DFT results

Crystal & Case & Method & Remark & Shortest Ti-O bond distance [Å] & Largest bonded Ti–O distance [Å] & d(Ti–O_ads) [Å] \\
\hline
TiN(111), with a full layer of O in the places of the next N, and H on one O in three & surface Ti atom (bonded to 3 O, and to O of the adsorbate; 0.6 Å above the adsorbate-free surface's top heavy atom) beside adsorbed atomic O, coverage 1.08 per nm² & r2SCAN+rVV10 & an idealized termination; a bond of the surface opens & 1.81 & 1.85 & 1.82 \\